Computed values

1. Cr-Al compound CrAl3 [I4/mmm, no. 139]: r2SCAN net transport spin polarization along the majority-spin direction 0.00 %, ω_p,min over all directions 3.18 eV, largest principal value of the plasma frequency tensor 4.85 eV, ρλ product 17.2 10⁻¹⁶ Ω m², product of bulk resistivity and mean free path along the most favourable axis 14.1 10⁻¹⁶ Ω m², product of bulk resistivity and mean free path along the least favourable axis 30.1 10⁻¹⁶ Ω m²
2. Ho-Rh-Cu compound Ho2RhCu [P21/m, no. 11]: r²SCAN+rVV10 net transport spin polarization along the majority-spin direction 0.00 %, root mean square Fermi velocity 4.57 10⁵ m/s, ω_p,min over all directions 3.32 eV, ρλ product 13.6 10⁻¹⁶ Ω m², product of bulk resistivity and mean free path along the most favourable axis 10.3 10⁻¹⁶ Ω m², product of bulk resistivity and mean free path along the least favourable axis 21.7 10⁻¹⁶ Ω m²
3. iridium manganese silicide (Ir2MnSi) [I4/mmm, no. 139]: r2SCAN net transport spin polarization along the majority-spin direction 0.00 %, ω_p,min over all directions 2.98 eV, largest principal value of the plasma frequency tensor 4.20 eV, ρλ product 21.1 10⁻¹⁶ Ω m², product of bulk resistivity and mean free path along the most favourable axis 15.0 10⁻¹⁶ Ω m², product of bulk resistivity and mean free path along the least favourable axis 26.4 10⁻¹⁶ Ω m²
4. full-Heusler InTiNi2: r2SCAN net transport spin polarization along the majority-spin direction 0.00 %, ω_p,min over all directions 3.96 eV, largest principal value of the plasma frequency tensor 3.96 eV, ρλ product 10.3 10⁻¹⁶ Ω m², product of bulk resistivity and mean free path along the most favourable axis 10.3 10⁻¹⁶ Ω m², product of bulk resistivity and mean free path along the least favourable axis 10.3 10⁻¹⁶ Ω m²
5. nickel indium germanide (Ni2InGe) [P21/m, no. 11]: r2SCAN net transport spin polarization along the majority-spin direction 0.00 %, ω_p,min over all directions 4.93 eV, largest principal value of the plasma frequency tensor 7.23 eV, ρλ product 10.6 10⁻¹⁶ Ω m², product of bulk resistivity and mean free path along the most favourable axis 7.4 10⁻¹⁶ Ω m², product of bulk resistivity and mean free path along the least favourable axis 15.6 10⁻¹⁶ Ω m²
6. Sr-Cu-Al compound SrCu5Al7 [Imm2, no. 44]: r2SCAN net transport spin polarization along the majority-spin direction 0.00 %, ω_p,min over all directions 4.67 eV, largest principal value of the plasma frequency tensor 5.66 eV, ρλ product 15.9 10⁻¹⁶ Ω m², product of bulk resistivity and mean free path along the most favourable axis 13.0 10⁻¹⁶ Ω m², product of bulk resistivity and mean free path along the least favourable axis 18.4 10⁻¹⁶ Ω m²
7. Sr-Ir-Al compound SrIr2Al9 [I41/amd, no. 141]: r2SCAN net transport spin polarization along the majority-spin direction 0.00 %, ω_p,min over all directions 1.93 eV, largest principal value of the plasma frequency tensor 3.70 eV, ρλ product 24.9 10⁻¹⁶ Ω m², product of bulk resistivity and mean free path along the most favourable axis 13.4 10⁻¹⁶ Ω m², product of bulk resistivity and mean free path along the least favourable axis 43.7 10⁻¹⁶ Ω m²
8. C38-type manganese aluminum germanide: r2SCAN net transport spin polarization along the majority-spin direction 43 %, ω_p,min over all directions 3.54 eV, largest principal value of the plasma frequency tensor 3.65 eV, ρλ product 20.0 10⁻¹⁶ Ω m², product of bulk resistivity and mean free path along the most favourable axis 18.8 10⁻¹⁶ Ω m², product of bulk resistivity and mean free path along the least favourable axis 20.7 10⁻¹⁶ Ω m²
9. Mn-Ir compound MnIr5 [P2/m, no. 10]: r2SCAN net transport spin polarization along the majority-spin direction 0.00 %, ω_p,min over all directions 3.66 eV, largest principal value of the plasma frequency tensor 6.50 eV, ρλ product 8.4 10⁻¹⁶ Ω m², product of bulk resistivity and mean free path along the most favourable axis 6.4 10⁻¹⁶ Ω m², product of bulk resistivity and mean free path along the least favourable axis 15.6 10⁻¹⁶ Ω m²
10. Fe-Al compound Fe2Al3 [I4/mmm, no. 139]: r2SCAN net transport spin polarization along the majority-spin direction 0.00 %, ω_p,min over all directions 1.66 eV, largest principal value of the plasma frequency tensor 3.44 eV, ρλ product 16.7 10⁻¹⁶ Ω m², product of bulk resistivity and mean free path along the most favourable axis 12.7 10⁻¹⁶ Ω m², product of bulk resistivity and mean free path along the least favourable axis 43.9 10⁻¹⁶ Ω m²
11. Ti-Ni-Be compound Ti2Ni3Be [P63/mmc, no. 194]: r2SCAN net transport spin polarization along the majority-spin direction -31 %, ω_p,min over all directions 3.21 eV, largest principal value of the plasma frequency tensor 4.28 eV, ρλ product 10.7 10⁻¹⁶ Ω m², product of bulk resistivity and mean free path along the most favourable axis 8.0 10⁻¹⁶ Ω m², product of bulk resistivity and mean free path along the least favourable axis 12.8 10⁻¹⁶ Ω m²
12. L12 Rh3Ti: r2SCAN net transport spin polarization along the majority-spin direction 0.00 %, ω_p,min over all directions 6.09 eV, largest principal value of the plasma frequency tensor 6.09 eV, ρλ product 7.1 10⁻¹⁶ Ω m², product of bulk resistivity and mean free path along the most favourable axis 7.1 10⁻¹⁶ Ω m², product of bulk resistivity and mean free path along the least favourable axis 7.1 10⁻¹⁶ Ω m²